Simulation summary

Crystal & Space group & System & Theory & Remark & Result \\
\hline
Ti2RuB2 & P4/mbm & (100) surface, 8.7 Å film & HSE06 & doubtful: it includes the strain energy of another functional's geometry & surface energy 4.00 J/m² \\
CaWO$_4$ & I4$_1$/amd & substitutional N impurity at the O site, substitution level 1/24 & r2SCAN & doubtful: differences from other cells or methods may come from unequal k-meshes, smearings or other settings & largest atomic spin magnetic moment 0.618 μ_B \\
Ge$_2$SbS$_3$ & P2$_1$/m & atomically thin sheet, 2-layer-thick film & HSE06 & - & electronic DOS in a window of about ±0.2 eV centered on the Fermi energy 0.127 states/eV per atom \\
SrAu$_3$Ag$_2$ & P6/mmm & neutral Sr vacancy, 36 atoms/cell & PBEsol & doubtful & electronic DOS in a window of about ±0.4 eV centered on the Fermi energy 0.328 states/eV per atom \\
Ca3Cu2O4Br2 & I4/mmm & sheet, 1 layer & rVV10 & - & heat of formation -2.06 eV per atom \\
In$_4$GaAl$_3$Sb$_8$ & R3m & substitutional Cd impurity at the In site (site 1 of 2), substitution level 1/8 & PET-MAD-S 1.6 (machine-learned potential) & - & energy of substitution 0.40 eV \\
MgVO$_3$ & Cmcm & substitutional Na impurity at the Mg site, substitution level 1/6 & r2SCAN+D3(BJ)-ATM & - & total magnetization of the cell 5 μ_B; largest atomic spin magnetic moment 0.732 μ_B \\
Y$_6$TaNbO$_{14}$ & C2/m & neutral O vacancy (site 1 of 5), 44 atoms/cell & WC & - & calculated maximum gap around the Fermi energy 2.101 eV; calculated E$_{gap}$ (HOMO-LUMO) 1.020 eV \\
PH$_4$Br & P4/nmm & atomically thin sheet, 3-layer-thick film & HISS & - & calculated direct gap E$_g$,dir 5.028 eV \\
In$_5$GaP$_5$As & P3m1 & neutral Ga vacancy, 48-atom simulation cell, with respect to the elemental phases & PBEsol & doubtful & defect formation energy 3.95 eV \\
Ag$_2$PdO$_2$ & Immm & - & HSE06 & - & calculated direct gap E$_g$,dir 2.261 eV \\
MgZn$_2$Al$_3$Sb$_3$Te$_3$ & Cm & - & HSE06 & - & m$_h$* (harmonic average over directions) 0.225 m₀; ΔH$_{mix}$ relative to ZnAlSbTe (R3m) and MgAlSbTe (R3m) 1.726 meV atom⁻¹ \\
Sc5Ni2Bi & I4/mcm & neutral Bi vacancy, 32-atom cell, from the pure elements & PET-OMat-S (machine-learned potential) & doubtful: it relaxed to a cell whose proportions differ from the given one's by over 8% & defect formation energy 2.70 eV \\
Mg2Pb5S7 & C2/m & neutral S-on-Pb antisite (site 2 of 3), 42-atom cell, from the pure elements & PET-OMat-S (machine-learned potential) & - & defect formation energy 2.64 eV \\
Pd$_8$Sn$_3$Pb & Pm & - & r2SCAN & doubtful: it includes the strain energy of another functional's geometry & ΔH$_{mix}$ relative to Pd$_2$Sn (Pnma) and Pd$_2$Pb (Pnma) 5.557 meV atom⁻¹ \\
MoAl5 & R-3c & Ag substituting for Mo, 25% Ag & OFR2 & - & electronic DOS in a window of about ±0.4 eV centered on the Fermi energy 0.382 states/eV per atom \\